Calculated properties

LaGaO3 [Pm-3m] by DFT (r2SCAN) => electronic dielectric constant 4.78, ionic permittivity 85.1, refractive index 2.19, refractive index anisotropy (Δn) 0.000, R (below Eg) 0.138, high-frequency polarizability α∞ 7.76 Å³ per formula unit
KBaVO4 [Pnma] by DFT (r2SCAN) (remark: has imaginary modes) => electronic dielectric constant 3.19, ionic permittivity 8.00, refractive index 1.79, refractive index anisotropy (Δn) 0.038, R (below Eg) 0.080, high-frequency polarizability α∞ 12.0 Å³ per formula unit
K3Ge(OH)S3·H2O [P-1] by DFT (r2SCAN) => electronic dielectric constant 3.07, ionic permittivity 5.32, refractive index 1.75, refractive index anisotropy (Δn) 0.115, R (below Eg) 0.075, high-frequency polarizability α∞ 22.6 Å³ per formula unit
Mg2HfTiN4 [P2/m] by DFT (r2SCAN) (remark: has imaginary modes) => electronic dielectric constant 8.73, refractive index 2.95, refractive index anisotropy (Δn) 0.598, R (below Eg) 0.244, high-frequency polarizability α∞ 14.5 Å³ per formula unit, frequency of the highest polar LO mode 693 cm^-1
CaMn3(P2O7)2 [P21/c] by r²SCAN+U and HSE06 => electronic dielectric constant 2.80, ionic permittivity 6.10, refractive index 1.67, refractive index anisotropy (Δn) 0.017, R (below Eg) 0.064, high-frequency polarizability α∞ 23.4 Å³ per formula unit
alpha-quartz-type GaAsO4 [P3121] by hybrid DFT (HSE06) => electronic dielectric constant 2.80, refractive index 1.67, refractive index anisotropy (Δn) 0.027, R (below Eg) 0.063, high-frequency polarizability α∞ 7.38 Å³ per formula unit
YCuO3 [Pnma] by DFT (r2SCAN) => electronic dielectric constant 9.39, ionic permittivity 7.49, refractive index 3.07, refractive index anisotropy (Δn) 0.381, R (below Eg) 0.258, high-frequency polarizability α∞ 9.90 Å³ per formula unit
Ag2GaSbSe4 [I-4] by hybrid DFT (HSE06) => electronic dielectric constant 8.43, refractive index 2.90, refractive index anisotropy (Δn) 0.065, R (below Eg) 0.238, high-frequency polarizability α∞ 37.3 Å³ per formula unit
Mg2ZnBN3 [P63/mmc] by hybrid DFT (HSE06) => electronic dielectric constant 4.06, refractive index 2.02, refractive index anisotropy (Δn) 0.047, R (below Eg) 0.113, high-frequency polarizability α∞ 10.2 Å³ per formula unit
CoInF6 [P-1] by hybrid DFT (HSE06) => electronic dielectric constant 2.48, refractive index 1.57, refractive index anisotropy (Δn) 0.037, R (below Eg) 0.050, high-frequency polarizability α∞ 8.23 Å³ per formula unit
LiCo2P3O10 [P21/m] by r²SCAN+U and HSE06 => electronic dielectric constant 2.83, ionic permittivity 4.42, refractive index 1.68, refractive index anisotropy (Δn) 0.017, R (below Eg) 0.065, high-frequency polarizability α∞ 15.8 Å³ per formula unit
SrIn2SnO6 [R-3] by hybrid DFT (HSE06) => electronic dielectric constant 3.28, refractive index 1.81, refractive index anisotropy (Δn) 0.212, R (below Eg) 0.083, high-frequency polarizability α∞ 16.0 Å³ per formula unit
CoMnS2 [P-4m2] by hybrid DFT (HSE06) => electronic dielectric constant 6.62, refractive index 2.57, refractive index anisotropy (Δn) 0.662, R (below Eg) 0.194, high-frequency polarizability α∞ 11.8 Å³ per formula unit
Ga8O5(BO4)(BO3)3 [Cm] by DFT (r2SCAN) => electronic dielectric constant 3.00, ionic permittivity 4.83, refractive index 1.73, refractive index anisotropy (Δn) 0.068, R (below Eg) 0.072, high-frequency polarizability α∞ 32.4 Å³ per formula unit
AgZnRhF6 [P-31c] by hybrid DFT (HSE06) => electronic dielectric constant 2.61, refractive index 1.62, refractive index anisotropy (Δn) 0.066, R (below Eg) 0.056, high-frequency polarizability α∞ 10.6 Å³ per formula unit
Mg3As2 [Ia-3] by DFT (r2SCAN) => electronic dielectric constant 7.08, ionic permittivity 4.57, refractive index 2.66, refractive index anisotropy (Δn) 0.000, R (below Eg) 0.206, high-frequency polarizability α∞ 18.9 Å³ per formula unit
ZnPo [F-43m] by hybrid DFT (HSE06) => electronic dielectric constant 10.5, refractive index 3.24, refractive index anisotropy (Δn) 0.000, R (below Eg) 0.279, high-frequency polarizability α∞ 11.3 Å³ per formula unit
AgMg2InSe4 [I-42m] by r²SCAN and r²SCAN+rVV10 => electronic dielectric constant 5.61, ionic permittivity 2.49, refractive index 2.37, refractive index anisotropy (Δn) 0.032, R (below Eg) 0.165, high-frequency polarizability α∞ 31.0 Å³ per formula unit
Sc3Al3C2O5 [P63/mmc] by DFT (r2SCAN) => electronic dielectric constant 6.19, ionic permittivity 13.4, refractive index 2.49, refractive index anisotropy (Δn) 0.342, R (below Eg) 0.182, high-frequency polarizability α∞ 21.9 Å³ per formula unit
RbAuBr4 [P21/c] by r²SCAN and r²SCAN+rVV10 => electronic dielectric constant 4.25, ionic permittivity 2.18, refractive index 2.06, refractive index anisotropy (Δn) 0.218, R (below Eg) 0.120, high-frequency polarizability α∞ 24.3 Å³ per formula unit [lab value: RbAuBr4 (phase not stated): refractive index 2.02 (at 589 nm, middle principal value)]
BaScS2F [P4/mmm] by hybrid DFT (HSE06) => electronic dielectric constant 5.00, refractive index 2.24, refractive index anisotropy (Δn) 0.350, R (below Eg) 0.146, high-frequency polarizability α∞ 14.8 Å³ per formula unit
AgZrO(AsO4) [C2/c] by hybrid DFT (HSE06) => electronic dielectric constant 3.60, refractive index 1.90, refractive index anisotropy (Δn) 0.114, R (below Eg) 0.096, high-frequency polarizability α∞ 12.4 Å³ per formula unit
monoclinic NaSbS2 [C2/c] by hybrid DFT (HSE06) => electronic dielectric constant 6.55, refractive index 2.56, refractive index anisotropy (Δn) 0.575, R (below Eg) 0.192, high-frequency polarizability α∞ 15.1 Å³ per formula unit
MgTiMoO6 [P42nm] by hybrid DFT (HSE06) => electronic dielectric constant 5.82, refractive index 2.41, refractive index anisotropy (Δn) 0.083, R (below Eg) 0.171, high-frequency polarizability α∞ 14.2 Å³ per formula unit